* LaCs₃I₆ [P4₂/m, #84], Se-for-I substitution (Se_{I}) (5-fold site), 1-in-24 replacement: HSE06 calculated widest gap near the Fermi level 2.060 eV, calculated gap between filled and empty levels 1.919 eV, net spin moment of the cell 1 μB, largest spin moment on one atom 0.668 μB